{"compound": "Pt3Cd3In2", "space_group": "Pmm2", "method": "PBE", "density of states within about 0.2 eV of the Fermi level [states/eV per atom]": 0.425}
{"compound": "PbSiSe3", "space_group": "#160", "system": "biaxially strained by +0.8% in the (0001) plane", "method": "rev-vdW-DF2", "density of states within about 0.2 eV of the Fermi level [states/eV per atom]": 0.279, "energy relative to the unstrained cell [meV/atom]": 0.975, "mean in-plane stress, positive in tension [GPa]": 0.384}
{"compound": "ordered Ta0.4Nb0.6N", "space_group": "#8", "system": "biaxially strained by +2% in the (001) plane", "method": "PBE", "density of states within about 0.2 eV of the Fermi level [states/eV per atom]": 0.067, "energy relative to the unstrained cell [meV/atom]": 17.91, "mean in-plane stress, positive in tension [GPa]": 12.84}
{"compound": "fcc Pd", "experimental value": "shear modulus = 48.3 GPa, Young's modulus = 117 GPa (fcc), C11 = 234 GPa, C12 = 176.04 GPa (fcc, single crystal, 300 K, adiabatic)", "method": "PBE", "density of states within about 0.2 eV of the Fermi level [states/eV per atom]": 2.227, "mean Fermi velocity [10⁵ m/s]": 2.756, "shear modulus (Hill average) [GPa]": 46.06, "Young's modulus (Hill average) [GPa]": 126.6, "elastic constant C11 [GPa]": 200.9, "elastic constant C12 [GPa]": 151.1}
{"compound": "AlNi", "space_group": "#166", "method": "PBEsol", "density of states within about 0.2 eV of the Fermi level [states/eV per atom]": 0.393}
{"compound": "TiTaS2Te2", "system": "2D slab", "method": "PBE", "density of states within about 0.2 eV of the Fermi level [states/eV per atom]": 0.588}
{"compound": "ordered Ta0.5Nb0.5P", "space_group": "#25", "method": "PBEsol", "density of states within about 0.2 eV of the Fermi level [states/eV per atom]": 0.181, "shear modulus (Hill average) [GPa]": 129.7, "Young's modulus (Hill average) [GPa]": 322.1, "Poisson's ratio (Hill average)": 0.242, "longitudinal speed of sound in a polycrystal [km/s]": 6.515, "transverse speed of sound in a polycrystal [km/s]": 3.802}
{"compound": "Ba2CuTeO6", "space_group": "I4/mmm", "method": "PBEsol", "density of states within about 0.2 eV of the Fermi level [states/eV per atom]": 0.173, "largest spin moment on one atom [μB]": 0.600}
{"compound": "NbTi3Si4", "space_group": "#47", "system": "biaxially strained by +0.5% in the (001) plane", "method": "PBEsol", "density of states within about 0.2 eV of the Fermi level [states/eV per atom]": 0.599, "energy relative to the unstrained cell [meV/atom]": 0.337, "mean in-plane stress, positive in tension [GPa]": 0.771}
{"compound": "Ni4AuAgSn4", "space_group": "#6", "method": "optB88-vdW", "density of states within about 0.2 eV of the Fermi level [states/eV per atom]": 0.412}
{"compound": "AgCuAu", "space_group": "#107", "system": "at 16 gigapascals", "method": "PBEsol", "density of states within about 0.2 eV of the Fermi level [states/eV per atom]": 0.263, "mean Fermi velocity [10⁵ m/s]": 10.66}
{"compound": "Cd3PBi", "space_group": "#67", "method": "PBE", "remark": "doubtful", "density of states within about 0.2 eV of the Fermi level [states/eV per atom]": 0.323}
{"compound": "ZrF", "space_group": "Fm-3m", "system": "at 10 GPa", "method": "LDA", "density of states within about 0.2 eV of the Fermi level [states/eV per atom]": 0.789, "mean Fermi velocity [10⁵ m/s]": 5.709}
{"compound": "GaNbS4", "space_group": "#166", "system": "constrained to the InNbS4 lattice", "method": "PBEsol", "density of states within about 0.2 eV of the Fermi level [states/eV per atom]": 0.405}
{"compound": "Zr3Se4Te2", "space_group": "#164", "method": "rSCAN", "density of states within about 0.2 eV of the Fermi level [states/eV per atom]": 0.168}
{"compound": "AgSn2", "space_group": "#139", "method": "TPSS", "density of states within about 0.2 eV of the Fermi level [states/eV per atom]": 0.395, "mean Fermi velocity [10⁵ m/s]": 9.783}
{"compound": "ordered W0.5Mo0.5Co3", "space_group": "#187", "system": "+1% uniaxial strain parallel to [0001]", "method": "PBE", "density of states within about 0.2 eV of the Fermi level [states/eV per atom]": 0.727, "spin polarisation near the Fermi level [%]": -10.90, "largest spin moment on one atom [μB]": 0.394, "energy relative to the unstrained cell [meV/atom]": 1.545, "uniaxial stress, positive in tension [GPa]": 4.301}
{"compound": "Ta2VP3", "space_group": "#174", "method": "PBEsol", "density of states within about 0.2 eV of the Fermi level [states/eV per atom]": 0.486}
{"compound": "PbSi3CGe3", "space_group": "#25", "method": "PBE", "density of states within about 0.2 eV of the Fermi level [states/eV per atom]": 0.013}
{"compound": "L12 Pt3Ga", "method": "r2SCAN+rVV10", "density of states within about 0.2 eV of the Fermi level [states/eV per atom]": 0.608, "mean Fermi velocity [10⁵ m/s]": 3.689}
{"compound": "Fe2MnPd3Ni2", "space_group": "#47", "method": "PBEsol", "remark": "not the ground state", "density of states within about 0.2 eV of the Fermi level [states/eV per atom]": 0.940, "spin polarisation near the Fermi level [%]": -3.93, "largest spin moment on one atom [μB]": 2.787}
{"compound": "PdNi4", "space_group": "#166", "system": "moments aligned ferromagnetically", "method": "PBE", "density of states within about 0.2 eV of the Fermi level [states/eV per atom]": 1.609, "spin polarisation near the Fermi level [%]": -77.00, "largest spin moment on one atom [μB]": 0.682}
{"compound": "InBP2", "space_group": "#160", "system": "biaxially strained by -1.2% in the (0001) plane", "method": "LDA", "density of states within about 0.2 eV of the Fermi level [states/eV per atom]": 0.157, "mean Fermi velocity [10⁵ m/s]": 4.202, "mean in-plane stress, positive in tension [GPa]": -1.622}
{"compound": "antiperovskite Sc3SnC", "method": "PBEsol", "density of states within about 0.2 eV of the Fermi level [states/eV per atom]": 0.485}